DFT results

CHGNet 0.3.0 (machine-learned potential) run on NbTa2O6 [P-3m1, No. 164], (0001) in-plane biaxial strain of +2.4%, no out-of-plane cell relaxation finished: lowest zone-center optical phonon frequency (negative if imaginary) = 44.31 1/cm